DFT results

At the r2SCAN+U level, a (201)-oriented surface of Mg4MnO5 (space group C2/m, #12) (outermost layer a half layer of Mn, subsurface O) shows an empty surface states below conduction bottom of 2.15 eV and a tensile surface stress averaged over directions of 2.3 N/m. At the r2SCAN+rVV10 level, a (011)-oriented surface of C8H4ClN2OTl (space group P2_1/c, #14) (outermost layer N (out of ON), subsurface a half layer of C, TlCl, O, O (out of ON) and C) shows an empty surface states below conduction bottom of 0.20 eV and a tensile surface stress averaged over directions of 0.0 N/m. At the r2SCAN+rVV10 level, a (11-20)-oriented surface of ZnAlSbTe (space group R3m, #160) (outermost layer ZnAlSbTe, subsurface ZnAlSbTe) shows an empty surface states below conduction bottom of 0.27 eV and a tensile surface stress averaged over directions of 0.4 N/m. According to DFT-r2SCAN, a (10-10)-oriented surface of SrInAsO (space group P6_3mc, #186) (outermost layer a half layer of In2O2, subsurface SrAs) has an empty surface states below conduction bottom of 0.18 eV and a tensile surface stress averaged over directions of 0.2 N/m. At the r2SCAN+U level, the (01-1) surface of SrV4O10 (space group P-1) (ending in O (out of VO) over V (out of VO) and O) shows an empty surface states below conduction bottom of 0.20 eV and a tensile surface stress averaged over directions of 1.0 N/m. According to DFT-r2SCAN, the (101) surface of tetragonal YOF (space group P4/nmm) (ending in F over O) has an empty surface states below conduction bottom of 1.86 eV and a tensile surface stress averaged over directions of 2.0 N/m. At the r2SCAN+rVV10 level, a (11-20)-oriented surface of C12H24INaO6 (space group R-3, #148) (outermost layer a half layer of H6C2, subsurface C) shows an empty surface states below conduction bottom of 2.14 eV and a tensile surface stress averaged over directions of 0.1 N/m. According to r2SCAN+U, a (110)-oriented surface of CuCoF4 (space group Cmmm, #65) (outermost layer F, subsurface Co and, on the other side, outermost layer F, subsurface Cu) has an empty surface states below conduction bottom of 0.32 eV and a mean tensile surface stress averaged over directions of 1.9 N/m. At the r2SCAN+rVV10 level, the (110) surface of SnGeS3 (space group P21/c) (ending in Sn over S) shows an empty surface states below conduction bottom of 0.43 eV and a tensile surface stress averaged over directions of 0.1 N/m. At the DFT-r2SCAN level, a (001)-oriented surface of YCuOTe (space group P4/nmm, #129) (outermost layer a half layer of Cu, subsurface Te) shows an empty surface states below conduction bottom of 1.18 eV and a tensile surface stress averaged over directions of -2.7 N/m. At the r2SCAN+U level, a (100)-oriented surface of SrFe3(P2O7)2 (space group P2_1/c, #14) (outermost layer a half layer of FeO2, subsurface O) shows an empty surface states below conduction bottom of 0.87 eV and a tensile surface stress averaged over directions of -0.6 N/m. At the DFT-r2SCAN level, a (110)-oriented surface of SrCu2O3 (space group Cmmm, #65) (outermost layer a half layer of O, subsurface Cu, O and Sr) shows an empty surface states below conduction bottom of 0.42 eV and a tensile surface stress averaged over directions of 0.0 N/m.